{"formula": "TiN(100) on SiO2(001) (P43212)", "xc": "r2SCAN+rVV10 with HSE06 band edges", "remark": "this method failed a lab check: a barrier's change between two metals on one substrate", "electron barrier [eV]": 2.23, "hole barrier [eV]": 5.36}